DFT-r2SCAN gives In4AlP4Sb in R3m a ρ$_{calc}$ of 4.598 g/cm^3, an average nearest-neighbour interatomic distance of 2.527 Å, a cell parameter a of 4.217 Å, a lattice parameter c of 51.49 Å and an average distance from the P site to its 4 nearest neighbors of 2.558 Å. BEEF-vdW gives CaSn$_{2}$ in P2$_{1}$/m a V/N of 29.0 Å³/atom.